{"formula": "TiAlSi", "sg": "P-62m", "case": "on the lattice of ScAlSi", "xc": "PBEsol", "resistivity from phonons at 300 K (in the basal plane) [μΩ cm]": 118.0, "resistivity from phonons at 300 K (along c) [μΩ cm]": 106.0, "electron-phonon coupling constant λ": 0.978, "electrons' mean free path at 300 K [nm]": 2.389}
{"formula": "GaAlNAs", "sg": "P3m1", "case": "P = 3 GPa", "xc": "r2SCAN", "resistivity from phonons at 300 K (in the basal plane) [μΩ cm]": 42.01, "resistivity from phonons at 300 K (along c) [μΩ cm]": 56.19, "electron-phonon coupling constant λ": 0.263, "electrons' mean free path at 300 K [nm]": 17.03}
{"formula": "Nb2PtAu", "sg": "P4/mmm", "case": "constrained to the Nb2PtNi lattice", "xc": "PBEsol", "resistivity from phonons at 300 K (in the basal plane) [μΩ cm]": 8.001, "resistivity from phonons at 300 K (along c) [μΩ cm]": 10.99, "electron-phonon coupling constant λ": 0.350, "electrons' mean free path at 300 K [nm]": 10.10}
{"formula": "NbWIr6", "sg": "P-6m2", "xc": "r2SCAN", "resistivity from phonons at 300 K (in the basal plane) [μΩ cm]": 16.28, "resistivity from phonons at 300 K (along c) [μΩ cm]": 11.81, "electron-phonon coupling constant λ": 0.318, "electrons' mean free path at 300 K [nm]": 11.53}